crystal, symmetry, system, theory, remark, result
Al2ScLaO6, P-3m1, -, SevenNet-0 (machine-learned potential), -, elastic tensor component C44 113.7 GPa
W4SSe7, P3m1, -, vdW-DF-C09, -, electron band mass 0.49 mₑ
ScNbAs2Cl2, P-6m2, -, PBE+D3(BJ), -, lattice parameter a 3.142 Å; lattice parameter c 13.94 Å; volumetric mass density 4.995 g cm⁻³; mean NN distance 2.663 Å
AlGaIn2Se6, R3, +2% uniaxial deformation along [0001], DFT-PBE, -, volume 24 Å³/atom
Cs2Ge2Cl5Br, Cmmm, -, PET-OMAD-S (machine-learned potential), -, volume 29 Å³/atom
SnTiS4, Imma, -, DFT (LDA), -, formation energy from the elements -0.9 eV/atom
Ti8Al2C3N3, P-3m1, -, MACE-MPA-0 (machine-learned potential), -, volume 12 Å³/atom
Ta2C3, Pnma, -, DFT-PBEsol, -, volumetric mass density 12.37 g cm⁻³; mean NN distance 1.836 Å; lattice parameter a 9.301 Å; unit-cell edge length b 3.085 Å; lattice parameter c 7.447 Å; avg. 1NN shell distance (C site) 2.115 Å
NiSi2, Fm-3m, "-4.5% uniaxial strain along [001], other dimensions held", DFT-r2SCAN, -, electronic density of states near the Fermi level (within about 0.2 eV) 0.254 states/eV per atom; mean Fermi velocity ⟨v_F⟩ 6.392 10⁵ m/s
rock-salt niobium(IV) carbide, -, -, DFT-r2SCAN, -, electronic density of states near the Fermi level (within about 0.2 eV) 0.353 states/eV per atom; mean Fermi velocity ⟨v_F⟩ 8.444 10⁵ m/s
AgLa3SiS7, P6_3, -2.25% uniaxial deformation along [0001], PET-OMat-S (machine-learned potential), -, strain energy 3.030 meV atom⁻¹; longitudinal stress in uniaxial tension (+) or compression (−) -1.915 GPa
MoTa, Cmmm, -, MACE-MPA-0 (machine-learned potential), -, formation energy from the elements -0.1 eV/atom
AgPt3, Cmmm, -1.5% uniaxial deformation along [001], DFT-PBE, doubtful, mean Fermi velocity ⟨v_F⟩ 4.713 10⁵ m/s
NaBaTiBiO6, F-43m, -1% uniaxial strain along [001], DFT-PBE, -, volume 14 Å³/atom
ZnSnTe2, P-6m2, -, r2SCANh, -, calculated minimum vertical band gap 1.599 eV
Ti2ZrHfS8, P3m1, "(0001)-plane biaxial strain: +4.5%, cell clamped out of plane", PET-MAD-S 1.6+D3(BJ) (machine-learned potential), -, "strain energy 40.92 meV atom⁻¹; average in-plane normal stress (+ tensile, − compressive) 6.323 GPa"